Calculated properties

Crystal & Case & Method & net spin magnetization summed over all C sites [electrons] & net spin magnetization summed over all Si sites [electrons] & net spin magnetization summed over all V sites [electrons] \\
\hline
4H-SiC & vanadium on the Si site adjacent to a C vacancy, 4H polytype, charge -2, spin 1/2, on the hexagonal site of C and the quasi-cubic site of Si, about Cs symmetry & HSE06 hybrid DFT & -0.04 & -0.16 & 1.20 \\